Relaxed structures from a DFT study of Ru(chd)(CO)3 adsorbed on Ru(0001) precovered with 3.8 CO per nm²

They can include metastable forms and reference structures, such as a clean host or a free molecule. Learned potentials proposed many of the starting structures, and made any amorphous part.

A slab (C15H8O9Ru101), relaxed in rev-vdW-DF2 with the first 50 atoms held:
133
Lattice="13.5531 0 0 -6.7765 11.7373 0 0 0 25" pbc="T T F"
Ru 0 1.565 6
Ru 2.711 1.565 6
Ru 5.421 1.565 6
Ru 8.132 1.565 6
Ru 10.842 1.565 6
Ru -1.355 3.912 6
Ru 1.355 3.912 6
Ru 4.066 3.912 6
Ru 6.777 3.912 6
Ru 9.487 3.912 6
Ru -2.711 6.26 6
Ru 0 6.26 6
Ru 2.711 6.26 6
Ru 5.421 6.26 6
Ru 8.132 6.26 6
Ru -4.066 8.607 6
Ru -1.355 8.607 6
Ru 1.355 8.607 6
Ru 4.066 8.607 6
Ru 6.776 8.607 6
Ru -5.421 10.955 6
Ru -2.711 10.955 6
Ru 0 10.955 6
Ru 2.711 10.955 6
Ru 5.421 10.955 6
Ru 1.355 0.782 8.138
Ru 4.066 0.782 8.138
Ru 6.777 0.782 8.138
Ru 9.487 0.782 8.138
Ru 12.198 0.782 8.138
Ru 0 3.13 8.138
Ru 2.711 3.13 8.138
Ru 5.421 3.13 8.138
Ru 8.132 3.13 8.138
Ru 10.843 3.13 8.138
Ru -1.355 5.477 8.138
Ru 1.355 5.477 8.138
Ru 4.066 5.477 8.138
Ru 6.777 5.477 8.138
Ru 9.487 5.477 8.138
Ru -2.711 7.825 8.138
Ru 0 7.825 8.138
Ru 2.711 7.825 8.138
Ru 5.421 7.825 8.138
Ru 8.132 7.825 8.138
Ru -4.066 10.172 8.138
Ru -1.355 10.172 8.138
Ru 1.355 10.172 8.138
Ru 4.066 10.172 8.138
Ru 6.777 10.172 8.138
Ru 0.002 1.554 10.263
Ru 2.705 1.565 10.262
Ru 5.422 1.554 10.266
Ru 8.116 1.577 10.252
Ru 10.858 1.575 10.251
Ru -1.373 3.923 10.26
Ru 1.363 3.905 10.267
Ru 4.059 3.922 10.275
Ru 6.787 3.915 10.263
Ru 9.484 3.891 10.258
Ru -0.006 6.25 10.259
Ru -2.694 6.27 10.259
Ru 2.725 6.277 10.293
Ru 5.403 6.261 10.288
Ru 8.127 6.27 10.267
Ru -4.067 8.591 10.261
Ru -1.379 8.617 10.251
Ru 1.372 8.609 10.283
Ru 4.061 8.583 10.289
Ru 6.782 8.609 10.273
Ru 0.008 10.95 10.277
Ru -5.424 10.958 10.261
Ru -2.708 10.958 10.268
Ru 2.701 10.951 10.265
Ru 5.419 10.958 10.279
Ru 1.352 0.776 12.326
Ru 4.064 0.772 12.32
Ru 6.77 0.76 12.326
Ru 12.223 0.785 12.316
Ru 2.711 3.088 12.323
Ru 8.139 3.117 12.316
Ru 10.842 3.128 12.318
Ru 1.302 5.44 12.322
Ru 6.834 5.448 12.332
Ru -1.37 5.48 12.315
Ru -2.714 7.824 12.32
Ru 8.143 7.842 12.319
Ru -1.353 10.19 12.321
Ru 1.319 10.198 12.325
Ru 4.074 10.24 12.326
Ru 6.79 10.18 12.322
Ru 9.469 0.81 12.435
Ru -0.009 3.1 12.441
Ru 5.417 3.087 12.437
Ru 9.524 5.476 12.435
Ru -0.037 7.855 12.439
Ru 4.064 5.444 12.491
Ru 5.483 7.848 12.515
Ru 2.679 7.851 12.523
Ru -4.068 10.17 12.462
C 2.58 6.066 13.948
C 5.765 6.279 14.045
C 3.985 8.859 13.952
C 9.413 0.913 14.322
C 5.432 2.841 14.306
C -0.083 3.003 14.327
C 9.681 5.497 14.319
C -0.098 7.964 14.322
C -4.075 10.125 14.347
O 1.603 5.45 14.441
O 6.758 5.667 14.472
O 4.032 10.012 14.451
Ru 4.114 7.044 14.772
O 9.379 0.97 15.479
O 5.435 2.692 15.458
O -0.119 2.946 15.484
O 9.767 5.513 15.474
O -0.101 8.024 15.481
O -4.086 10.094 15.507
H 3.634 4.645 16.307
H 5.639 8.973 16.28
C 4.074 5.621 16.536
C 5.183 8.008 16.524
H 2.081 6.586 16.724
C 3.166 6.707 16.716
H 7.038 6.946 16.677
C 3.77 7.999 16.717
H 3.169 8.911 16.72
H 6.061 4.853 16.786
C 5.408 5.609 17.24
C 6.072 6.995 17.199
H 6.295 7.363 18.218
H 5.237 5.282 18.282

A slab (C15H8O9Ru101), relaxed in rev-vdW-DF2 with the first 50 atoms held:
133
Lattice="13.5531 0 0 -6.7765 11.7373 0 0 0 25" pbc="T T F"
Ru 0 1.565 6
Ru 2.711 1.565 6
Ru 5.421 1.565 6
Ru 8.132 1.565 6
Ru 10.842 1.565 6
Ru -1.355 3.912 6
Ru 1.355 3.912 6
Ru 4.066 3.912 6
Ru 6.777 3.912 6
Ru 9.487 3.912 6
Ru -2.711 6.26 6
Ru 0 6.26 6
Ru 2.711 6.26 6
Ru 5.421 6.26 6
Ru 8.132 6.26 6
Ru -4.066 8.607 6
Ru -1.355 8.607 6
Ru 1.355 8.607 6
Ru 4.066 8.607 6
Ru 6.776 8.607 6
Ru -5.421 10.955 6
Ru -2.711 10.955 6
Ru 0 10.955 6
Ru 2.711 10.955 6
Ru 5.421 10.955 6
Ru 1.355 0.782 8.138
Ru 4.066 0.782 8.138
Ru 6.777 0.782 8.138
Ru 9.487 0.782 8.138
Ru 12.198 0.782 8.138
Ru 0 3.13 8.138
Ru 2.711 3.13 8.138
Ru 5.421 3.13 8.138
Ru 8.132 3.13 8.138
Ru 10.843 3.13 8.138
Ru -1.355 5.477 8.138
Ru 1.355 5.477 8.138
Ru 4.066 5.477 8.138
Ru 6.777 5.477 8.138
Ru 9.487 5.477 8.138
Ru -2.711 7.825 8.138
Ru 0 7.825 8.138
Ru 2.711 7.825 8.138
Ru 5.421 7.825 8.138
Ru 8.132 7.825 8.138
Ru -4.066 10.172 8.138
Ru -1.355 10.172 8.138
Ru 1.355 10.172 8.138
Ru 4.066 10.172 8.138
Ru 6.777 10.172 8.138
Ru -4.068 8.59 10.25
Ru 2.71 1.544 10.254
Ru 0.016 1.574 10.258
Ru 5.411 1.567 10.281
Ru 8.124 1.564 10.257
Ru 10.843 1.575 10.255
Ru -1.367 3.907 10.269
Ru 1.358 3.912 10.265
Ru 4.067 3.925 10.261
Ru 6.786 3.916 10.278
Ru 9.495 3.899 10.252
Ru -2.707 6.266 10.261
Ru 0 6.262 10.284
Ru 2.728 6.27 10.284
Ru 5.398 6.262 10.3
Ru 8.132 6.273 10.274
Ru -1.365 8.617 10.27
Ru 1.368 8.599 10.276
Ru 4.059 8.592 10.28
Ru 6.789 8.604 10.28
Ru -5.43 10.963 10.256
Ru -2.705 10.954 10.266
Ru -0.002 10.961 10.253
Ru 2.713 10.958 10.256
Ru 5.418 10.951 10.26
Ru 1.364 0.772 12.317
Ru 4.092 0.762 12.321
Ru 6.754 0.8 12.327
Ru -0.016 3.136 12.313
Ru 5.443 3.087 12.312
Ru 8.116 3.104 12.313
Ru 10.868 3.147 12.332
Ru 1.296 5.435 12.339
Ru 6.829 5.449 12.34
Ru -1.362 5.484 12.315
Ru -2.681 7.824 12.326
Ru -0.049 7.825 12.318
Ru 8.125 7.842 12.33
Ru -1.363 10.18 12.321
Ru 4.074 10.231 12.317
Ru 6.801 10.17 12.309
Ru 9.471 0.825 12.424
Ru 12.253 0.809 12.434
Ru 2.726 3.079 12.439
Ru 9.52 5.474 12.445
Ru 1.309 10.163 12.432
Ru 4.098 5.433 12.5
Ru 2.672 7.829 12.525
Ru 5.473 7.84 12.485
Ru -4.064 10.158 12.46
C 4.227 8.815 13.932
C 2.387 6.308 13.989
C 5.523 5.837 14.066
C 12.601 0.822 14.294
C 9.418 0.984 14.308
C 2.698 2.8 14.301
C 9.573 5.543 14.331
C 1.15 9.905 14.297
C -4.106 10.143 14.345
O 4.253 9.972 14.424
O 6.54 5.258 14.482
O 1.398 5.721 14.479
Ru 4.103 7.006 14.768
O 12.802 0.823 15.436
O 1.075 9.743 15.444
O 9.39 1.07 15.463
O 2.677 2.638 15.452
O 9.588 5.591 15.489
O -4.14 10.133 15.505
H 6.104 8.523 16.187
H 3.057 4.857 16.399
C 5.42 7.714 16.467
C 3.738 5.691 16.584
H 5.5 4.478 16.718
H 6.978 6.26 16.725
C 3.148 6.977 16.747
C 4.055 8.074 16.68
H 3.699 9.105 16.666
H 2.068 7.135 16.774
C 5.059 5.348 17.226
C 6.028 6.542 17.198
H 6.278 6.874 18.221
H 4.857 5.022 18.263

A slab (C15H8O9Ru101), relaxed in rev-vdW-DF2 with the first 50 atoms held:
133
Lattice="13.5531 0 0 -6.7765 11.7373 0 0 0 25" pbc="T T F"
Ru 0 1.565 6
Ru 2.711 1.565 6
Ru 5.421 1.565 6
Ru 8.132 1.565 6
Ru 10.842 1.565 6
Ru -1.355 3.912 6
Ru 1.355 3.912 6
Ru 4.066 3.912 6
Ru 6.777 3.912 6
Ru 9.487 3.912 6
Ru -2.711 6.26 6
Ru 0 6.26 6
Ru 2.711 6.26 6
Ru 5.421 6.26 6
Ru 8.132 6.26 6
Ru -4.066 8.607 6
Ru -1.355 8.607 6
Ru 1.355 8.607 6
Ru 4.066 8.607 6
Ru 6.776 8.607 6
Ru -5.421 10.955 6
Ru -2.711 10.955 6
Ru 0 10.955 6
Ru 2.711 10.955 6
Ru 5.421 10.955 6
Ru 1.355 0.782 8.138
Ru 4.066 0.782 8.138
Ru 6.777 0.782 8.138
Ru 9.487 0.782 8.138
Ru 12.198 0.782 8.138
Ru 0 3.13 8.138
Ru 2.711 3.13 8.138
Ru 5.421 3.13 8.138
Ru 8.132 3.13 8.138
Ru 10.843 3.13 8.138
Ru -1.355 5.477 8.138
Ru 1.355 5.477 8.138
Ru 4.066 5.477 8.138
Ru 6.777 5.477 8.138
Ru 9.487 5.477 8.138
Ru -2.711 7.825 8.138
Ru 0 7.825 8.138
Ru 2.711 7.825 8.138
Ru 5.421 7.825 8.138
Ru 8.132 7.825 8.138
Ru -4.066 10.172 8.138
Ru -1.355 10.172 8.138
Ru 1.355 10.172 8.138
Ru 4.066 10.172 8.138
Ru 6.777 10.172 8.138
Ru -4.072 8.588 10.25
Ru 2.704 10.973 10.25
Ru 2.707 1.54 10.261
Ru 0.015 1.573 10.254
Ru 5.408 1.567 10.263
Ru 8.142 1.555 10.266
Ru 10.832 1.569 10.267
Ru -1.366 3.903 10.262
Ru 1.353 3.913 10.264
Ru 4.067 3.926 10.269
Ru 6.782 3.902 10.262
Ru 9.488 3.905 10.264
Ru -2.709 6.265 10.264
Ru -0.002 6.262 10.284
Ru 2.726 6.268 10.284
Ru 5.396 6.264 10.3
Ru 8.131 6.272 10.273
Ru -1.367 8.62 10.279
Ru 1.367 8.595 10.274
Ru 4.058 8.589 10.275
Ru 6.786 8.605 10.282
Ru -0.012 10.949 10.253
Ru 5.427 10.947 10.263
Ru -5.438 10.961 10.258
Ru -2.698 10.958 10.262
Ru 1.35 0.772 12.318
Ru 4.06 0.766 12.316
Ru 9.477 0.812 12.326
Ru -0.02 3.129 12.312
Ru 5.428 3.114 12.305
Ru 8.148 3.103 12.316
Ru 10.842 3.123 12.331
Ru 1.291 5.433 12.339
Ru 6.826 5.44 12.339
Ru -1.362 5.484 12.316
Ru -2.684 7.825 12.327
Ru -0.044 7.823 12.318
Ru 8.122 7.84 12.331
Ru -1.371 10.162 12.325
Ru 4.067 10.236 12.312
Ru 6.799 10.172 12.316
Ru 12.218 0.808 12.437
Ru 2.717 3.08 12.434
Ru 9.516 5.477 12.445
Ru 1.324 10.165 12.427
Ru 6.756 0.809 12.46
Ru 4.1 5.43 12.501
Ru 2.669 7.83 12.528
Ru 5.474 7.836 12.484
Ru -4.066 10.157 12.457
C 4.235 8.81 13.927
C 2.388 6.306 13.986
C 5.523 5.829 14.076
C 12.314 0.894 14.323
C 6.598 1.094 14.319
C 2.719 2.796 14.297
C 9.577 5.561 14.329
C 1.232 9.979 14.304
C -4.1 10.144 14.343
O 4.265 9.966 14.421
O 6.542 5.255 14.488
O 1.401 5.714 14.478
Ru 4.104 7 14.767
O 2.725 2.628 15.447
O 12.37 0.94 15.479
O 6.503 1.276 15.462
O 9.595 5.615 15.488
O 1.185 9.859 15.457
O -4.129 10.133 15.503
H 6.107 8.511 16.192
H 3.052 4.851 16.395
C 5.421 7.703 16.47
C 3.734 5.683 16.584
H 5.493 4.465 16.719
H 6.976 6.246 16.732
C 3.147 6.971 16.745
C 4.057 8.066 16.68
H 3.703 9.098 16.666
H 2.068 7.13 16.772
C 5.053 5.336 17.227
C 6.024 6.529 17.201
H 6.272 6.86 18.226
H 4.848 5.01 18.263

A slab (C15H8O9Ru101), relaxed in rev-vdW-DF2 with the first 50 atoms held:
133
Lattice="13.5531 0 0 -6.7765 11.7373 0 0 0 25" pbc="T T F"
Ru 0 1.565 6
Ru 2.711 1.565 6
Ru 5.421 1.565 6
Ru 8.132 1.565 6
Ru 10.842 1.565 6
Ru -1.355 3.912 6
Ru 1.355 3.912 6
Ru 4.066 3.912 6
Ru 6.777 3.912 6
Ru 9.487 3.912 6
Ru -2.711 6.26 6
Ru 0 6.26 6
Ru 2.711 6.26 6
Ru 5.421 6.26 6
Ru 8.132 6.26 6
Ru -4.066 8.607 6
Ru -1.355 8.607 6
Ru 1.355 8.607 6
Ru 4.066 8.607 6
Ru 6.776 8.607 6
Ru -5.421 10.955 6
Ru -2.711 10.955 6
Ru 0 10.955 6
Ru 2.711 10.955 6
Ru 5.421 10.955 6
Ru 1.355 0.782 8.138
Ru 4.066 0.782 8.138
Ru 6.777 0.782 8.138
Ru 9.487 0.782 8.138
Ru 12.198 0.782 8.138
Ru 0 3.13 8.138
Ru 2.711 3.13 8.138
Ru 5.421 3.13 8.138
Ru 8.132 3.13 8.138
Ru 10.843 3.13 8.138
Ru -1.355 5.477 8.138
Ru 1.355 5.477 8.138
Ru 4.066 5.477 8.138
Ru 6.777 5.477 8.138
Ru 9.487 5.477 8.138
Ru -2.711 7.825 8.138
Ru 0 7.825 8.138
Ru 2.711 7.825 8.138
Ru 5.421 7.825 8.138
Ru 8.132 7.825 8.138
Ru -4.066 10.172 8.138
Ru -1.355 10.172 8.138
Ru 1.355 10.172 8.138
Ru 4.066 10.172 8.138
Ru 6.777 10.172 8.138
Ru 8.121 1.572 10.248
Ru 10.841 1.54 10.254
Ru 0.003 1.567 10.264
Ru 2.727 1.577 10.259
Ru 5.432 1.551 10.26
Ru -1.344 3.929 10.266
Ru 1.36 3.9 10.264
Ru 4.056 3.924 10.268
Ru 6.797 3.911 10.279
Ru 9.485 3.915 10.259
Ru 5.412 6.245 10.271
Ru -2.69 6.253 10.272
Ru -0.032 6.252 10.296
Ru 2.725 6.262 10.257
Ru 8.099 6.277 10.256
Ru -4.053 8.617 10.284
Ru -1.343 8.607 10.269
Ru 1.351 8.597 10.276
Ru 4.052 8.61 10.257
Ru 6.777 8.616 10.256
Ru -5.421 10.944 10.265
Ru 2.71 10.946 10.298
Ru -2.729 10.968 10.251
Ru 0.019 10.965 10.26
Ru 5.428 10.952 10.26
Ru 4.072 0.781 12.316
Ru 6.785 0.816 12.318
Ru 12.214 0.752 12.307
Ru 0.044 3.104 12.336
Ru 2.729 3.131 12.319
Ru 4.05 5.469 12.329
Ru 6.757 5.48 12.349
Ru 0.026 7.846 12.332
Ru 2.703 7.812 12.319
Ru -2.703 7.885 12.349
Ru 8.122 7.869 12.31
Ru -4.081 10.179 12.32
Ru 6.779 10.169 12.324
Ru 9.487 0.811 12.39
Ru 10.833 3.038 12.352
Ru 5.398 3.106 12.447
Ru 1.377 5.494 12.447
Ru 9.472 5.542 12.355
Ru 5.418 7.839 12.447
Ru -1.332 10.212 12.433
Ru 1.346 10.15 12.399
Ru 4.091 10.169 12.394
Ru 1.369 0.759 12.451
Ru 8.22 3.147 12.466
Ru -1.387 5.475 12.572
C 2.716 10.96 13.789
C -1.508 3.643 13.877
C 8.262 4.577 13.962
C -2.753 6.376 13.969
C 1.427 0.724 14.338
C 5.316 2.97 14.328
C 1.291 5.597 14.332
C 5.415 7.814 14.335
C -1.261 10.285 14.322
O -0.526 3.097 14.438
O 7.275 5.16 14.459
O -2.721 7.51 14.496
Ru 10.288 4.534 14.632
O 2.726 10.986 14.986
O 1.455 0.707 15.496
O 5.274 2.888 15.485
O 1.221 5.652 15.488
O 5.429 7.782 15.493
O -1.219 10.325 15.478
H 10.299 1.93 15.958
H 7.923 2.72 16.202
C 10.052 2.949 16.277
H 9.16 6.559 16.292
C 9.431 5.511 16.456
H -1.385 3.485 16.563
C 11.131 3.822 16.564
C -2.739 5.213 16.628
H -1.957 5.971 16.707
H 7.392 4.911 16.825
C 8.682 3.149 16.872
C 8.405 4.636 17.145
H 8.627 2.555 17.804
H 8.462 4.849 18.227

A slab (C15H8O9Ru101), relaxed in rev-vdW-DF2 with the first 50 atoms held:
133
Lattice="13.5531 0 0 -6.7765 11.7373 0 0 0 30" pbc="T T F"
Ru 0 1.565 6
Ru 2.711 1.565 6
Ru 5.421 1.565 6
Ru 8.132 1.565 6
Ru 10.842 1.565 6
Ru -1.355 3.912 6
Ru 1.355 3.912 6
Ru 4.066 3.912 6
Ru 6.777 3.912 6
Ru 9.487 3.912 6
Ru -2.711 6.26 6
Ru 0 6.26 6
Ru 2.711 6.26 6
Ru 5.421 6.26 6
Ru 8.132 6.26 6
Ru -4.066 8.607 6
Ru -1.355 8.607 6
Ru 1.355 8.607 6
Ru 4.066 8.607 6
Ru 6.776 8.607 6
Ru -5.421 10.955 6
Ru -2.711 10.955 6
Ru 0 10.955 6
Ru 2.711 10.955 6
Ru 5.421 10.955 6
Ru 1.355 0.782 8.138
Ru 4.066 0.782 8.138
Ru 6.777 0.782 8.138
Ru 9.487 0.782 8.138
Ru 12.198 0.782 8.138
Ru 0 3.13 8.138
Ru 2.711 3.13 8.138
Ru 5.421 3.13 8.138
Ru 8.132 3.13 8.138
Ru 10.843 3.13 8.138
Ru -1.355 5.477 8.138
Ru 1.355 5.477 8.138
Ru 4.066 5.477 8.138
Ru 6.777 5.477 8.138
Ru 9.487 5.477 8.138
Ru -2.711 7.825 8.138
Ru 0 7.825 8.138
Ru 2.711 7.825 8.138
Ru 5.421 7.825 8.138
Ru 8.132 7.825 8.138
Ru -4.066 10.172 8.138
Ru -1.355 10.172 8.138
Ru 1.355 10.172 8.138
Ru 4.066 10.172 8.138
Ru 6.777 10.172 8.138
Ru 8.132 1.547 10.259
Ru 0.002 1.557 10.266
Ru 2.694 1.575 10.259
Ru 5.437 1.572 10.267
Ru 10.838 1.577 10.275
Ru -1.362 3.908 10.265
Ru 1.367 3.921 10.262
Ru 4.062 3.895 10.267
Ru 6.761 3.925 10.267
Ru 9.497 3.915 10.273
Ru 8.131 6.246 10.262
Ru -2.721 6.264 10.284
Ru 0.001 6.251 10.284
Ru 2.702 6.267 10.273
Ru 5.436 6.269 10.258
Ru -4.066 8.615 10.265
Ru -1.348 8.614 10.284
Ru 1.363 8.604 10.265
Ru 4.055 8.6 10.275
Ru 6.769 8.61 10.267
Ru -2.713 10.945 10.274
Ru -5.411 10.952 10.274
Ru -0.014 10.963 10.262
Ru 2.716 10.96 10.267
Ru 5.421 10.955 10.296
Ru 1.346 0.759 12.331
Ru 6.778 0.783 12.325
Ru 9.514 0.781 12.331
Ru 12.197 0.767 12.336
Ru 2.711 3.129 12.324
Ru 5.422 3.13 12.321
Ru 10.84 3.134 12.335
Ru -1.362 5.499 12.333
Ru 1.351 5.494 12.333
Ru 6.777 5.477 12.325
Ru 9.504 5.47 12.332
Ru -2.686 7.818 12.335
Ru -0.013 7.808 12.334
Ru 2.71 7.82 12.335
Ru 5.407 7.846 12.329
Ru -4.061 10.174 12.335
Ru -1.368 10.159 12.333
Ru 4.083 10.178 12.336
Ru 6.763 10.18 12.336
Ru 4.065 0.784 12.462
Ru 0.002 3.128 12.462
Ru 8.133 3.124 12.461
Ru 4.073 5.478 12.46
Ru 8.135 7.825 12.461
Ru 1.357 10.17 12.465
C 4.12 0.81 14.348
C 8.083 3.103 14.348
C 4.099 5.429 14.348
C 8.144 7.808 14.349
C 0.031 3.127 14.35
C 1.33 10.201 14.351
O 4.161 0.825 15.507
O 0.05 3.122 15.509
O 8.047 3.089 15.507
O 4.114 5.395 15.506
O 8.148 7.8 15.508
O 1.312 10.226 15.51
H 7.415 0.71 17.274
C 7.446 0.969 18.348
H 5.852 2.512 18.302
H 8.218 1.746 18.449
H 1.191 10.592 18.534
H 3.972 0.893 18.721
C 6.098 1.541 18.741
C 5 0.656 18.996
C 1.02 11.465 19.189
H 1.958 11.621 19.742
C -1.459 11.237 19.761
H -2.235 10.55 20.1
C -0.088 11.13 20.168
H 0.144 10.346 20.894
Ru 5.783 1.291 20.961
C 4.682 2.852 21.17
O 4.036 3.802 21.263
C 7.455 2.073 21.454
O 8.496 2.513 21.685
C 5.304 0.575 22.677
O 5.031 0.124 23.703
